orthorhombic ordered Zr₀.₅Ti₀.₅Zn₂ (Pmmm, #47) / r²SCAN / energy of formation -0.3 eV per atom